Computed values

| Crystal | Case | Theory | Remark | Quadrupole coupling C_Q of ¹⁷O [MHz] |
|---|---|---|---|---|
| InGaZnO4 (amorphous, low density, 5.53 g/cm³) | O atom (bonded to 1 In, 1 Ga and 1 Zn; 2.65 Å from the defect) at interstitial H (charge -1; as a hydroxyl; nearest metals In at 2.5 Å, In at 2.7 Å, Ga at 2.9 Å, In at 3.0 Å and Ga at 3.0 Å) | HSE06 on r²SCAN geometries | such values missed their lab check; a learned potential made the glass; it may ionize in a larger cell; metals trap two of the electrons, and in HSE06 such forms are almost never as stable as charge +1 | 5.34 |